{"compound": "Zn(C2H5)* + H* → Zn* + C2H6* on the Co(0001) surface", "method": "RPBE//rev-vdW-DF2", "activation barrier from the separately adsorbed reactants [eV]": 1.77}
{"compound": "conversion of adsorbed RuOF4 and adsorbed aluminum into adsorbed RuOF3 and adsorbed AlF on Ru(0001)", "method": "rev-vdW-DF2", "remark": "this method missed its lab check; a lower minimum lies just before the saddle; further bonds break past the saddle; the top lies below the separated reactants or products", "activation barrier from the separately adsorbed reactants [eV]": -0.71}
{"compound": "reaction of adsorbed SiF with adsorbed H to form adsorbed HF and adsorbed Si on Si-terminated PtSi(011) (indexed with b < a < c)", "method": "optB88-vdW//rev-vdW-DF2", "remark": "the same calculation in rev-vdW-DF2 missed its lab check", "activation barrier from the separately adsorbed reactants [eV]": 2.08}
{"compound": "reaction of adsorbed MoO2Br2 with adsorbed SiH3 to form adsorbed MoO2Br and SiH3Br on Mo(110)", "method": "r2SCAN+rVV10//rev-vdW-DF2", "remark": "the same calculation in rev-vdW-DF2 missed its lab check; a much lower path may exist; only an estimate, as no saddle converged; further bonds break past the saddle", "activation barrier from the separately adsorbed reactants [eV]": 5.21}
{"compound": "the reaction H2* + F* → HF* + H* on Si-terminated TaSi2(10-12)", "method": "r2SCAN+rVV10//rev-vdW-DF2", "remark": "the same calculation in rev-vdW-DF2 missed its lab check; DFT didn't follow the whole path", "activation barrier from the separately adsorbed reactants [eV]": 1.06}
{"compound": "reaction Rh(acac)(cod)* + H* → Rh(cod)* + Hacac* on Rh(111)", "system": "Hacac: acetylacetone (enol), acac: acetylacetonate, cod: 1,5-cyclooctadiene", "method": "RPBE//rev-vdW-DF2", "remark": "the path may rise further; a lower path, on which other bonds change too, may exist; only an estimate, as no saddle converged", "activation barrier from the separately adsorbed reactants [eV]": 1.29}
{"compound": "surface reaction ScBr3* + AlH2* ⟶ AlH2Br* + ScBr2* on the Al/Sc-terminated Al3Sc(111) slab", "method": "RPBE//rev-vdW-DF2", "activation barrier from the separately adsorbed reactants [eV]": 1.34}
{"compound": "reaction TiBr4* + Si* → TiBr3* + SiBr* on Si/Ti-terminated C54-TiSi2(131) (axes a < b < c)", "method": "rev-vdW-DF2", "remark": "this method missed its lab check", "activation barrier from the separately adsorbed reactants [eV]": 1.06}
{"compound": "reaction Ir(acac)3* + O* → Ir(CH3C(O)CC(CH3)O)(acac)2* + OH* on Ir(111) precovered with 5.0 O per nm²", "system": "1.61 nm² cell, acac: acetylacetonate", "method": "rev-vdW-DF2", "remark": "this method missed its lab check on clean surfaces' barriers; the barrier may be too high, as the path starts above the reactants' lowest state", "activation barrier from the separately adsorbed reactants [eV]": 0.93}
{"compound": "reaction Ti(CH3CH(CH3)O)* + H* → Ti* + CH3CH(CH3)OH* on Al-terminated Al3Ti(110)", "method": "RPBE//rev-vdW-DF2", "remark": "only an estimate, as no saddle converged", "activation barrier from the separately adsorbed reactants [eV]": 2.30}
{"compound": "the reaction IrCl* + H* → Ir* + HCl* on Si-terminated IrSi(011) (axes b < a < c)", "method": "RPBE//rev-vdW-DF2", "remark": "only an estimate, as no saddle converged", "activation barrier from the separately adsorbed reactants [eV]": 1.59}
{"compound": "conversion of adsorbed WOCl4 and adsorbed zinc into adsorbed WOCl3 and adsorbed ZnCl on W(110)", "method": "rev-vdW-DF2", "remark": "this method missed its lab check; only an estimate, as no saddle converged", "activation barrier from the separately adsorbed reactants [eV]": 0.00}